- RbTl2ScF6 (Fm-3m): G₀W₀@r2SCAN (with r2SCAN's spin-orbit coupling added) calculated minimum direct band gap (G0W0+SOC) 7.38 eV, calculated ΔE_g (direct minus fundamental, SOC-corrected G0W0) 0.00 eV
- YAuO2 (R-3m): G₀W₀@r2SCAN (with r2SCAN's spin-orbit coupling added) calculated minimum direct band gap (G0W0+SOC) 3.89 eV, calculated ΔE_g (direct minus fundamental, SOC-corrected G0W0) 0.00 eV
- 6H-lead iodide (P3m1): G₀W₀@r2SCAN (with r2SCAN's spin-orbit coupling added) calculated minimum direct band gap (G0W0+SOC) 2.61 eV, calculated ΔE_g (direct minus fundamental, SOC-corrected G0W0) 0.00 eV
- ScLu2RbO5 (R3m): G₀W₀@r2SCAN (with r2SCAN's spin-orbit coupling added) calculated minimum direct band gap (G0W0+SOC) 4.88 eV, calculated ΔE_g (direct minus fundamental, SOC-corrected G0W0) 0.00 eV
- Hf2LuNaO6 (Pmc21): G₀W₀@r2SCAN (with r2SCAN's spin-orbit coupling added) calculated minimum direct band gap (G0W0+SOC) 7.23 eV, calculated ΔE_g (direct minus fundamental, SOC-corrected G0W0) 0.11 eV
- Tl5Te2I (I4/mcm): G₀W₀@r2SCAN (with r2SCAN's spin-orbit coupling added) calculated minimum direct band gap (G0W0+SOC) 0.78 eV, calculated ΔE_g (direct minus fundamental, SOC-corrected G0W0) 0.00 eV
- cubic sodium thioantimonate: G₀W₀@r2SCAN (with r2SCAN's spin-orbit coupling added) calculated minimum direct band gap (G0W0+SOC) 3.95 eV, calculated ΔE_g (direct minus fundamental, SOC-corrected G0W0) 0.11 eV
- CsAuS (Cmcm): G₀W₀@r2SCAN (with r2SCAN's spin-orbit coupling added) calculated minimum direct band gap (G0W0+SOC) 3.54 eV, calculated ΔE_g (direct minus fundamental, SOC-corrected G0W0) 0.24 eV
- TaBO4 (tantalum borate) (I41/a): G₀W₀@r2SCAN (with r2SCAN's spin-orbit coupling added) calculated minimum direct band gap (G0W0+SOC) 5.11 eV, calculated ΔE_g (direct minus fundamental, SOC-corrected G0W0) 0.18 eV
- CsKSnI6 (I-4): G₀W₀@r2SCAN (with r2SCAN's spin-orbit coupling added) calculated minimum direct band gap (G0W0+SOC) 1.80 eV, calculated ΔE_g (direct minus fundamental, SOC-corrected G0W0) 0.02 eV
- CsBiF6 (cesium hexafluorobismuthate) (R-3): G₀W₀@r2SCAN (with r2SCAN's spin-orbit coupling added) calculated minimum direct band gap (G0W0+SOC) 7.65 eV, calculated ΔE_g (direct minus fundamental, SOC-corrected G0W0) 0.18 eV
- RbAuCl4 (C2/c): G₀W₀@r2SCAN (with r2SCAN's spin-orbit coupling added) calculated minimum direct band gap (G0W0+SOC) 4.41 eV, calculated ΔE_g (direct minus fundamental, SOC-corrected G0W0) 0.03 eV
- KBi2O3I (P6mm): G₀W₀@r2SCAN (with r2SCAN's spin-orbit coupling added) calculated minimum direct band gap (G0W0+SOC) 5.22 eV, calculated ΔE_g (direct minus fundamental, SOC-corrected G0W0) 0.70 eV
- PbFCl-type strontium fluoroiodide: G₀W₀@r2SCAN (with r2SCAN's spin-orbit coupling added) calculated minimum direct band gap (G0W0+SOC) 6.47 eV, calculated ΔE_g (direct minus fundamental, SOC-corrected G0W0) 0.00 eV
- NaHg4F5 (I4/mmm): G₀W₀@r2SCAN (with r2SCAN's spin-orbit coupling added) calculated minimum direct band gap (G0W0+SOC) 3.41 eV, calculated ΔE_g (direct minus fundamental, SOC-corrected G0W0) 1.62 eV
- LuOCl (R-3m): G₀W₀@r2SCAN (with r2SCAN's spin-orbit coupling added) calculated minimum direct band gap (G0W0+SOC) 7.15 eV, calculated ΔE_g (direct minus fundamental, SOC-corrected G0W0) 0.20 eV
- α-PbF2 (Pnma): G₀W₀@r2SCAN (with r2SCAN's spin-orbit coupling added) calculated minimum direct band gap (G0W0+SOC) 6.63 eV, calculated ΔE_g (direct minus fundamental, SOC-corrected G0W0) 0.31 eV
- cubic RhLiO2: G₀W₀@r2SCAN (with r2SCAN's spin-orbit coupling added) calculated minimum direct band gap (G0W0+SOC) 3.13 eV, calculated ΔE_g (direct minus fundamental, SOC-corrected G0W0) 0.00 eV
- TlCaCl3 (Cmcm): G₀W₀@r2SCAN (with r2SCAN's spin-orbit coupling added) calculated minimum direct band gap (G0W0+SOC) 6.47 eV, calculated ΔE_g (direct minus fundamental, SOC-corrected G0W0) 0.27 eV
- Bi2CsF7 (P-3m1): G₀W₀@r2SCAN (with r2SCAN's spin-orbit coupling added) calculated minimum direct band gap (G0W0+SOC) 6.71 eV, calculated ΔE_g (direct minus fundamental, SOC-corrected G0W0) 0.13 eV
- ordered CsCaBr0.5Cl2.5 (P4/m): G₀W₀@r2SCAN (with r2SCAN's spin-orbit coupling added) calculated minimum direct band gap (G0W0+SOC) 8.38 eV, calculated ΔE_g (direct minus fundamental, SOC-corrected G0W0) 0.18 eV
- BaPb2Cl6 (P-3m1): G₀W₀@r2SCAN (with r2SCAN's spin-orbit coupling added) calculated minimum direct band gap (G0W0+SOC) 5.12 eV, calculated ΔE_g (direct minus fundamental, SOC-corrected G0W0) 0.21 eV
- BiAs2Te3I3 (R3): G₀W₀@r2SCAN (with r2SCAN's spin-orbit coupling added) calculated minimum direct band gap (G0W0+SOC) 1.02 eV, calculated ΔE_g (direct minus fundamental, SOC-corrected G0W0) 0.04 eV
- HfNCl (hafnium nitride chloride) (R-3m): G₀W₀@r2SCAN (with r2SCAN's spin-orbit coupling added) calculated minimum direct band gap (G0W0+SOC) 3.80 eV, calculated ΔE_g (direct minus fundamental, SOC-corrected G0W0) 0.29 eV